Computed values

Formula	Symmetry	System	Method	Ionization potential [eV]
GeP	C2/m, No. 12	2D sheet, 3L	PBE+D3(BJ)	4.79